La2AgAuIn2Ga4 (C2) (-0.8% biaxial strain in the (001) plane) was studied in r²SCAN-L, where its density of states within about 0.2 eV of the Fermi level equals 0.316 states/eV per atom.